Computed values

- aqueous-phase conversion of [Ru(C2O4)2(H2O)2]⁻ to [Ru(C2O4)2(OH)(H2O)]²⁻ with release of H⁺, ligand, in any protonation state: oxalate: PBE0-D3(BJ)/SMD//B3LYP-D4 with 12 explicit outer waters (remark: the same calculation in ωB97M-V/SMD missed its lab check; the method's mean absolute error on like measurements is 2.2 log units) pKa (25 °C) 6.9
- proton dissociation step [Au(C3H3O4)(H2O)3]^2+ <=> [Au(C3H3O4)(OH)(H2O)2]^+ + H^+ in water, ligand, in any protonation state: malonate: ωB97M-V/C-PCM//B3LYP-D4 with no outer waters and a literature proton hydration energy (remark: the same calculation in ωB97M-V/SMD missed its lab check) pKa (25 °C) -21.2
- [Pb(C2H7O7P2)(H2O)4]⁺ = [Pb(C2H6O7P2)(H2O)3] + H2O + H⁺ (aqueous), ligand, in any protonation state: 1-hydroxyethane-1,1-diphosphonate: ωB97M-V/SMD//B3LYP-D4 with 12 explicit outer waters (remark: this method missed its lab check; the method's mean absolute error on like measurements is 1.6 log units) pKa (25 °C) 1.5, standard Gibbs free energy of reaction at 25 °C 8.6 kJ/mol
- the aqueous equilibrium [Ce(C2H6O7P2)(H2O)7]²⁺ ⇌ [Ce(C2H6O7P2)(OH)(H2O)5]⁺ + H2O + H⁺, ligand, in any protonation state: 1-hydroxyethane-1,1-diphosphonate: LC-ωPBE-D3(BJ)/SMD//B3LYP-D4 with no outer waters and a literature proton hydration energy (remark: the same calculation in ωB97M-V/SMD missed its lab check; the method's mean absolute error on like measurements is 4.1 log units) pKa (25 °C) -4.0
- the aqueous equilibrium [Zn(CH2N5)2(H2O)4] ⇌ [Zn(CH2N5)2(OH)(H2O)]⁻ + 2 H2O + H⁺, ligand, in any protonation state: 5-aminotetrazolate: ωB97M-V/SMD//B3LYP-D4 with no outer waters and a literature proton hydration energy (remark: this method missed its lab check; the method's mean absolute error on like measurements is 4.1 log units) pKa (25 °C) 4.8, standard Gibbs free energy of reaction at 25 °C 27.6 kJ/mol
- proton dissociation step [Ni(C3H4N2)2(H2O)4]^2+ <=> [Ni(C3H4N2)2(OH)(H2O)3]^+ + H^+ in water, ligand, in any protonation state: imidazole: r2SCAN-D4/SMD//B3LYP-D4 with no outer waters and a literature proton hydration energy (remark: the same calculation in ωB97M-V/SMD missed its lab check; the method's mean absolute error on like measurements is 4.0 log units) pKa (25 °C) 12.2
- acid dissociation equilibrium [Au(C3H4N2)(H2O)3]³⁺ ⇌ [Au(C3H4N2)(OH)(H2O)2]²⁺ + H⁺ in water, ligand, in any protonation state: pyrazole: ωB97M-V/C-PCM//B3LYP-D4 with no outer waters and a literature proton hydration energy (remark: the same calculation in ωB97M-V/SMD missed its lab check) pKa (25 °C) -28.1
- reaction [Sn(C2H3O2)(OH)3(H2O)2](aq) ⇌ [Sn(C2H3O2)(OH)4(H2O)]⁻(aq) + H⁺(aq), ligand, in any protonation state: acetate: ωB97M-V/C-PCM//B3LYP-D4 with no outer waters and a literature proton hydration energy (remark: the same calculation in ωB97M-V/SMD missed its lab check) pKa (25 °C) 2.0